Within r²SCAN, silicon solute at the Σ11[1-10](332) symmetrical tilt grain boundary in face-centered cubic copper (Cu substitutional site, 0.6 Å off the boundary plane, 1 solute/1.20 nm²) (remark: this method missed its lab check) is found to have a segregation energy relative to a substitutional site in bulk Cu (negative = favorable segregation) of -0.21 eV.